First-principles data

a shorted capacitor of polar (Pca21) Hf0.5Zr0.5O2 (001) between Ti-ended TiN(111) electrodes, 8 cation planes thick, ordered alloy, rock-salt TiN strained to fit the film, abrupt single-domain model, polarization counted from cubic fluorite, with 1/2 O added for each outermost cation at its top interface, polarized toward the top interface, at the interface that the polarization points toward by r²SCAN+rVV10 (remark: not checked against measurements; the film reconstructed here) => areal density of contacts between hafnium in the film and titanium in the electrode 12.6 per nm², d_min(Hf_film–Ti_electrode) 3.03 angstrom, mean contact distance d(Hf_film–Ti_electrode) 3.37 angstrom